First-principles data

crystal & symmetry & case & experiment & functional & result \\
\hline
fluorite-type silica & - & - & - & SevenNet-l3i5+D3(BJ) (machine-learned potential) & energy difference ΔE with respect to the Pa$\bar{3}$ phase 708.9 meV per atom \\
TaW$_5$Mo & Fmm2 & under biaxial strain of -4.5% in the (001) plane & - & PBEsol & atomic volume 15.1 Å³/atom \\
MgSc$_2$ZrO$_6$ & R3 & - & - & MS0 & electron band mass 2.02 m_0 \\
1T-tantalum disulfide & P$\bar{3}$m1 & - & TaS2 (phase not stated): formation enthalpy -84.6 kcal/mol (298 K) & rev-vdW-DF2 & formation energy per atom -1.19 eV atom⁻¹ \\